First-principles data

We ran rev-vdW-DF2 on atomic boron incorporated interstitially just below the (110)-oriented Nb surface (1.6 B/nm², most stable site at a depth of 2.15–4.3 Å) and found that its smallest of the three boron vibration frequencies in the rigid-lattice approximation is 525 cm-1, its B vibrational frequency (second highest of three modes, frozen lattice) is 531 cm-1 and its frequency ν of the stiffest of the three localized B modes with the host held fixed is 747 cm-1.